DFT results

ZrSSe, sheet by r2SCAN meta-GGA -> CBM depth below vacuum 5.31 eV